Computed values

Formula & Case & Theory & Average bond length of O [Å] \\
\hline
polar orthorhombic Hf$_{0.5}$Zr$_{0.5}$O$_2$ (space group 29) with cation-site Sr at 6.25% and compensating O vacancies on 3.12% of the O sublattice & (111) film at +2% biaxial strain, one quasi-random Hf15Zr15Sr2O62 cell & r2SCAN+rVV10 & 2.142 \\